First-principles data

Ti$_3$Pt$_4$ in I4/mmm, +0.8% uniaxial strain parallel to [100]
functional: r2SCAN
DOS within ~0.2 eV of E$_F$: 0.704 states/eV per atom
ΔE vs. the undeformed cell: 0.249 meV atom⁻¹
stress along the uniaxial loading direction (positive for tension): 0.678 GPa

CoNiAgCu in Pmm2
functional: r2SCAN+rVV10
DOS within ~0.2 eV of E$_F$: 0.671 states/eV per atom
avg. Fermi velocity v$_F$: 3.833 10⁵ m/s
electron spin polarization in an energy window around E$_F$: -58.30 %
largest local spin magnetic moment μ$_{spin}$: 2.079 μ_B

Ge$_2$MoSiO$_6$ in R3
functional: PBEsol+SOC
DOS within ~0.4 eV of E$_F$: 0.320 states/eV per atom
largest local spin magnetic moment μ$_{spin}$: 1.605 μ_B
largest single-atom μ$_{orb}$ (magnitude): 0.079 μ_B

As$_3$PS$_6$ in Pm
functional: r2SCAN+D3(BJ)
min. optical phonon freq. at Γ (imag. as negative): 41.57 1/cm